Computed values

m-ZrO₂, N dopant on an O site paired with a Ge dopant on a Zr site, charge 0, spin 1/2, on the O site with 3 Zr at a mean 2.09 Å, about C1 symmetry, nucleus: O with 1 Ge at 1.86 Å and 2 Zr at 2.07 to 2.18 Å, 2.73 Å from the atom with the most spin by DD-PBE0 on HSE06 geometries (remark: this charge is never the stable one) → isotropic ¹⁷O hyperfine constant A_iso -5.65 MHz, uniaxial hyperfine constant b of the oxygen-17 nucleus (A∥ = a + 2b) -3.17 MHz, ¹⁷O quadrupolar coupling constant CQ -3.98 MHz, net unpaired spin inside the atomic Voronoi polyhedron 0.016 electrons
RuCp2 adsorbed on bare RuAl(110), coverage 1.00 per nm², intact by rev-vdW-DF2 (remark: the same calculation in r2SCAN+rVV10 missed its lab check; partly dissociated, with a bond stretched by over 18%; at best metastable, as a reacted form is lower in r2SCAN+rVV10) → Ead (negative values indicate attraction to the surface) -1.56 eV
nitrogen diffusion toward the stepped Rh(211) surface from below, surface coverage of 5.6 N atoms per nm², 4 per supercell, most weakly adsorbed atom going from its most favorable site no deeper than 2.15 Å to its most favorable surface site, the rest left on the surface by r2SCAN+rVV10 + harmonic transition-state theory on rescaled rev-vdW-DF2 geometries and vibrations (remark: not checked against measurements; the slab may have a lower magnetic state) → log10 k (k in s⁻¹) at 200 °C 10.3, log10 k (k in s⁻¹) at 300 °C 10.8, log10 k (k in s⁻¹) at 400 °C 11.1
an extra Ni atom in amorphous GeS2, charge 0, mean over cells' lowest sites by PBEsol on r2SCAN geometries (remark: not checked against measurements; a learned potential made the glass; the guest binds to a flaw of the glass in some cells; the glass settled further in some cells) → dissolution energy relative to bulk Ni -0.12 eV, incorporation energy relative to an isolated Ni atom -5.58 eV